Computed values

[DFT (PBEsol)] tetragonal ordered BaZr0.5Ti0.5O3 in P4/mmm (remark: doubtful): electron effective mass m* = 0.65 mₑ
[DFT-LDA] trigonal Al3In3PAs5 in P3m1, (0001) plane strained biaxially by +1.5%: electron effective mass m* = 0.05 mₑ
[PBE+U] orthorhombic TiLi4O4 in Cmcm (remark: doubtful: the k-points may have missed a band edge, or a crossing of bands): electron effective mass m* = 2.25 mₑ
[DFT (PBE)] tetragonal ordered Ga0.8Al0.2N in I-4m2: electron effective mass m* = 0.18 mₑ
[DFT (PBE)] monoclinic PbSnGe3SiN8 in Pm: electron effective mass m* = 0.22 mₑ
[DFT-LDA] orthorhombic TiPbSr2O6 in Amm2: electron effective mass m* = 0.63 mₑ
[LAK] tetragonal Hf2LaNaO6 in P4/mmm (remark: doubtful): electron effective mass m* = 1.31 mₑ
[vdW-DF-cx] ZnPtF6 in R-3: electron effective mass m* = 2.99 mₑ
[r2SCAN meta-GGA] monoclinic VZnAsO6 in Cm: electron effective mass m* = 2.49 mₑ
[DFT (PBE)] hexagonal AlYSc2O6 in P-6m2, at a pressure of 16 GPa: electron effective mass m* = 0.59 mₑ
[DFT-LDA] SnZnO2 in P21/m: electron effective mass m* = 0.39 mₑ
[PBEsol+D3] orthorhombic AlGa2N3 in Imm2, uniaxial strain ∥ [010]: +2%: electron effective mass m* = 0.21 mₑ
[r2SCAN+rVV10] rhombohedral ordered MgSn0.5Ge0.5O3 in R3, uniaxial strain ∥ [11-20]: -1%: electron effective mass m* = 0.32 mₑ
[DFT (PBEsol)] InGaAl4N6 in P3m1, +1.5% biaxial strain in the (0001) plane, other dimensions held: electron effective mass m* = 0.26 mₑ
[DFT (PBE)] orthorhombic ordered Ge0.25Si0.75O2 in Pmmm, uniaxially strained by -1.5% along [001], zero transverse strain: electron effective mass m* = 0.42 mₑ
[DFT-LDA] orthorhombic ZrK2O3 in Pnma, applied [001]–[010] shear of +4.5%: electron effective mass m* = 0.52 mₑ
[GLLB-SC] wurtzite AlAs in P63mc, in the unit cell of GaAs (remark: doubtful): electron effective mass m* = 0.33 mₑ; vs measured: unstrained AlAs (F-43m): electron mass = 0.71 m_e (density-of-states, X minimum)
[DFT (PBEsol)] Mg2Zn3O5 in R3m: electron effective mass m* = 0.22 mₑ
[DFT (PBE)] Sr2HfTiO6 in P4/mmm, at 12 GPa: electron effective mass m* = 0.61 mₑ
[r2SCAN+D3(BJ)] trigonal ordered In0.25Ga0.75Se in P3m1: electron effective mass m* = 0.14 mₑ
[r2SCAN meta-GGA] rhombohedral LuLiRb2Cl6 in R-3m: electron effective mass m* = 1.07 mₑ
[AM05] orthorhombic Si2CO6 in C222, at a pressure of 5 GPa: electron effective mass m* = 0.72 mₑ
[DFT-LDA] trigonal ordered InTe0.5Se0.25S0.25 in P3m1, (0001) plane strained biaxially by -3%: electron effective mass m* = 0.06 mₑ
[DFT (PBEsol)] tetragonal PbCu2GeS4 in I-4, (001) plane strained biaxially by -1.2%: electron effective mass m* = 0.43 mₑ
[DFT-LDA] Sc3AlN4 in P-6m2: electron effective mass m* = 0.45 mₑ
[DFT (PBE)] tetragonal VSn2AlO8 in I-4: electron effective mass m* = 2.13 mₑ
[DFT-LDA] AuLiBrI in P3m1: electron effective mass m* = 0.16 mₑ
[GFN1-xTB (tight binding)] hexagonal diamond Si in P63/mmc, +2.4% uniaxial strain along [0001], other dimensions held: electron effective mass m* = 0.55 mₑ; vs measured: unstrained Si (phase not stated): electron mass = 0.19 m_e (light electrons (smaller of two masses))
[r2SCAN meta-GGA] PbI2, 2D sheet: electron effective mass m* = 0.29 mₑ
[r2SCAN+rVV10] monoclinic Sn5CdO6 in Cm: electron effective mass m* = 0.41 mₑ
[DFT (PBEsol)] B5P2As2Sb in Imm2: electron effective mass m* = 0.34 mₑ
[DFT-LDA] monoclinic YLaO3 in Cm, (001) biaxial strain, ε∥ = +2%, ε⊥ = 0: electron effective mass m* = 1.11 mₑ